Calculated properties

A Ga atom (bonded to 4 O; 2.63 Å from the defect) at an O vacancy (charge +2; the missing O was bonded to 1 In, 1 Ga and 2 Zn; nearest metals In at 2.4 Å, Zn at 2.4 Å, Ga at 2.6 Å, Zn at 3.0 Å and Zn at 3.2 Å) in amorphous InGaZnO4 generated with a cooling rate of 270 K/ps was studied in LAK on r2SCAN geometries (remark: such values missed their lab check; a learned potential made the glass), where its quadrupole coupling C_Q of ⁷¹Ga equals -20.0 MHz. an extra K atom in amorphous ZrSiO4 (charge +1, mean over cells) was studied in PBEsol on r2SCAN geometries (remark: not checked against measurements; a learned potential made the glass), where its barrier to migrate 10 Å from its lowest site equals 2.74 eV. HfI4 on Si(100)-(2×1) where every dimer carries one OH on one atom and one H on the other, the OH always on the same side of the row (molecular adsorption, coverage 0.85 nm⁻²) was studied in r2SCAN+rVV10, where its deformation energy of the surface equals 0.41 eV, its deformation energy of the adsorbate equals 1.05 eV, its interaction energy of the deformed adsorbate and surface equals -2.52 eV, its nonlocal dispersion term of the adsorption energy equals -0.57 eV, its zero-point energy change on adsorption equals 0.01 eV and its highest harmonic wavenumber of the adsorbate equals 206 cm-1. Sc-substituted wurtzite GaN (16.7% cation-site substitution) ((0001) film, +2% epitaxial strain, one Ga40Sc8N48 SQS supercell) was studied in GGA-PBEsol (remark: the same calculation in r2SCAN+rVV10 missed its lab check), where its optical permittivity perpendicular to c equals 6.21 and its optical permittivity along c equals 6.33. Within transition-state theory on ωB97M-V//r2SCAN+rVV10, the reaction O-[C5H13O2Si]* + Ru(EtCp)(dmpd) → O-Ru(EtCp)* + [C5H13O2Si]dmpd (Ru(EtCp)(dmpd) = (2,4-dimethylpentadienyl)(ethylcyclopentadienyl)ruthenium) at a full inhibitor layer of trimethoxy(propyl)silane (bound by Si(nPr)(OMe)3 + H* → SiC5H13O2* + CH4O; 2.8 per nm²), less one molecule per cell, on amorphous SiO2 with 4.1×10¹⁴ OH/cm² (A = 1.45 nm², P = 10 Pa) (remark: not checked against measurements; a higher saddle may lie on the way; from a constrained structure, not a true saddle; one patch of a glass that a learned potential made; the separated products may be too high; the slab has a lower form; with estimated vibrations) is found to have a log10 of the net rate per site in s⁻¹, ignoring competing reactions (150 °C) of -29.0, a log10 of the net rate per site in s⁻¹, ignoring competing reactions (250 °C) of -22.8 and a log10 of the net rate per site in s⁻¹, ignoring competing reactions (350 °C) of -18.8. The C_O defect in monoclinic gallium oxide (on O bonded to 3 Ga at 1.87 Å on average, magnetization 0 μB per cell at charge 0 and 1 μB per cell at charge -1) was studied in HISS (remark: one vibration describes it poorly; from an extrapolated curve; such values missed their lab check), where its Huang Rhys factor (charge -1, from the geometry of charge 0) equals 91. Within r2SCAN with HSE06 band edges, the Al_Cd defect in hawleyite (cadmium sulfide) (remark: a further charge may be stable; this method missed its lab check) is found to have a highest stable charge of 1 e and a lowest stable charge of 0.00 e. Within HSE06, the Bi_P defect in ordered Ga0.25Al0.75P (space group P-43m) (ordered alloy, chemical potentials referenced to the elemental phases) (remark: not checked against measurements) is found to have a formation energy with Fermi level in mid gap of 2.10 eV, a most stable charge with Fermi level in mid gap of 0.00 e, a formation energy with Fermi level at valence band top (charge +1) of 1.92 eV and a formation energy with Fermi level at valence band top (charge 0) of 2.10 eV. a freestanding HfO2 membrane with (110) faces and 8 cation layers, derived from the polar oIII polymorph (Pca2_1) (polar axis ∥ c, adsorbate-free) was studied in HSE06 on r2SCAN+rVV10 geometries (remark: this method missed its lab check; the k-mesh can miss a band edge), where its ionisation energy (from the bulk band edge, mean of both faces) equals 6.92 eV. Within r2SCAN+rVV10, wurtzite GaN with Gd on 8.33% of the cation sites ((0001) film at -2% biaxial strain, one quasi-random Ga44Gd4N48 cell) (remark: not checked against measurements) is found to have a static permittivity perpendicular to c (at fixed strain) of 9.78 and a static permittivity along c (at fixed strain) of 11.21. the short-circuited WN/wz-GaN/WN heterostructure (W-terminated electrodes, all layers (0001)-oriented) (8 cation planes thick, NiAs-type WN strained to fit the film, single domain, planes counted from the interface that the polarization points away from) was studied in r2SCAN+rVV10 (remark: not checked against measurements; an interface reacted), where its mean cation Bader charge in cation plane 7 equals 1.29 e and its mean cation Bader charge in cation plane 8 equals 0.59 e. Mo (space group Im-3m) (in uniaxial strain normal to (110), lateral lattice held) was studied in GGA-PBEsol, where its true tensile stress (at 1.2% tensile strain) equals 5.08 GPa, its true tensile stress (at 3% tensile strain) equals 12.0 GPa, its true tensile stress (at 6% tensile strain) equals 21.9 GPa, its true tensile stress (at 9% tensile strain) equals 29.6 GPa, its true tensile stress (at 12% tensile strain) equals 35.3 GPa and its true tensile stress (at 15% tensile strain) equals 39.4 GPa. Within r2SCAN+rVV10//rev-vdW-DF2, CH3N(CH)CH3* → N(CH3)2* + CH* on Al-terminated Al3Ti(110) (remark: not checked against measurements) is found to have a reaction energy (each species adsorbed separately) of -0.91 eV. A nearest-neighbor B_Si–V_Si pair in zinc-blende Si0.5Ge0.5 (an ordered alloy, charge 0, spin 1/2, about Cs symmetry, nucleus: Ge with 4 Si at 2.40 to 2.41 Å, 4.0 Å from the atom with the most spin, mean of 2 alike) was studied in DD-PBE0 on HSE06 geometries (remark: the isotropic part lacks core polarization), where its isotropic ⁷³Ge hyperfine coupling a equals -8.75 MHz and its axial ⁷³Ge hyperfine coupling b (A∥ = a + 2b) equals -2.01 MHz. gaseous SiCpH⁻ (doublet, rearranged, anion of: (cyclopentadienyl)hydridosilicon) was studied in ωB97X-D3(BJ), where its shortest Si-C distance equals 2.075 Å and its shortest Si-H distance equals 1.550 Å. Within r²SCAN, a regular Si-O bond near the interface of SiO2 on Si(001) (0.7 Å into the amorphous SiO2 from interface 1, total charge 0, reaction: among the atoms of Si-O + H2O, a step that breaks O-H and forms Si-O and O-H) (remark: one path at one site in one model; a more direct path may be much lower; not checked against measurements) is found to have an energy of the transition state relative to the neutral site alone and H2O in the gas of 1.30 eV.